Simulation summary

crystal; symmetry; functional; remark; ΔE_mix vs. I422 Zr4GaSi and I422 Hf4GaSi [meV per atom]
Hf2Zr2GaSi; No. 5; WC; doubtful: it includes the strain energy of another functional's geometry; 2.006